Calculated properties

lithium copper zirconium telluride (LiCu₃ZrTe₄) (P4̄3m)
functional: PET-OMat-S (machine-learned potential)
vL (polycrystal): 3.102 km/s
polycrystalline shear wave velocity: 1.478 km/s
θD from elastic constants: 166.1 K